We ran DFT-r2SCAN on a Zn atom (bonded to 4 O; 3.79 Å from the defect) at an O vacancy (charge 0; the missing O was bonded to 3 In and 1 Ga; nearest metals Ga at 1.7 Å, In at 2.2 Å, In at 2.5 Å, In at 2.6 Å and Zn at 3.1 Å) in amorphous In-Ga-Zn oxide (In:Ga:Zn = 1:3:2) (remark: such values missed their lab check; a learned potential made the glass) and found that its quadrupole coupling C_Q of ⁶⁷Zn is 18.1 MHz and its field-gradient asymmetry η is 0.23.

When a Zn atom (bonded to 4 O at 1.92 to 2.00 Å) in a-InGaZnO (In:Ga:Zn = 5:1:3) (defect-free, melt-quenched sample 3) is calculated with LAK on r2SCAN geometries (remark: such values missed their lab check; a learned potential made the glass), the quadrupole coupling C_Q of ⁶⁷Zn is 16.5 MHz.

We ran r2SCAN with semicore states on a Zn atom (bonded to 4 O at 1.93 to 1.99 Å) in a-InGaZnO (In:Ga:Zn = 4:2:3) (defect-free, melt-quenched sample 4) (remark: such values missed their lab check; a learned potential made the glass) and found that its quadrupole coupling C_Q of ⁶⁷Zn is 21.1 MHz.

We ran LAK on r2SCAN geometries on a Zn atom (with a share of the trapped electrons; neighbours O at 1.91 and 2.03 Å; nearest metal Ga at 2.50 Å; 1.75 Å from the defect) at an O vacancy (charge 0; the missing O was bonded to 1 Ga and 3 Zn; nearest metals Zn at 1.7 Å, Ga at 1.8 Å, Zn at 2.2 Å, Zn at 3.3 Å and Zn at 3.5 Å) in a-InGaZnO4 at a low density of 5.53 g/cm³ (remark: such values missed their lab check; a learned potential made the glass) and found that its quadrupole coupling C_Q of ⁶⁷Zn is 39.0 MHz and its field-gradient asymmetry η is 0.62.

We ran HSE06 on r2SCAN geometries on a Zn atom (bonded to 4 O; 3.42 Å from the defect) at interstitial H (charge -1; as H on metal; nearest metals Zn at 1.6 Å, In at 2.1 Å, Zn at 2.6 Å, Zn at 3.2 Å and Zn at 3.2 Å) in indium zinc oxide (amorphous, 1 In per 5 Zn) (remark: such values missed their lab check; a learned potential made the glass; usually not the lowest form at this charge) and found that its quadrupole coupling C_Q of ⁶⁷Zn is 17.5 MHz.

When a Zn atom (bonded to 5 O; 3.28 Å from the defect) at an O vacancy holding one H (charge -1; as H on metal; the missing O was bonded to 1 Ga and 3 Zn; nearest metals Ga at 1.8 Å, Zn at 1.9 Å, Zn at 2.2 Å, Zn at 2.6 Å and Zn at 3.3 Å) in amorphous In-Ga-Zn oxide (In:Ga:Zn = 1:3:6) is calculated with LAK on r2SCAN geometries (remark: such values missed their lab check; a learned potential made the glass; metals trap two of the electrons, and in HSE06 such forms are almost never as stable as charge +1), the quadrupole coupling C_Q of ⁶⁷Zn is 15.5 MHz.

When a Zn atom (bonded to 5 O at 1.92 to 2.29 Å) in amorphous In-Zn oxide (In:Zn = 1:1) (defect-free, quenched sample 2) is calculated with DFT-r2SCAN (remark: such values missed their lab check; a learned potential made the glass; the sign means little, as η is near 1), the quadrupole coupling C_Q of ⁶⁷Zn is 17.2 MHz and the field-gradient asymmetry η is 0.94.

When a Zn atom (bonded to 4 O and 1 H; to 4 O without the defect; 1.77 Å from the defect) at interstitial H (charge -1; as H on metal; nearest metals Zn at 1.7 Å, Zn at 1.7 Å, Zn at 1.8 Å, Zn at 2.8 Å and In at 3.2 Å) in amorphous In-Zn oxide (In:Zn = 1:2) is calculated with DFT-r2SCAN (remark: such values missed their lab check; a learned potential made the glass; it may ionize in a larger cell; usually not the lowest form at this charge), the quadrupole coupling C_Q of ⁶⁷Zn is -18.7 MHz and the field-gradient asymmetry η is 0.56.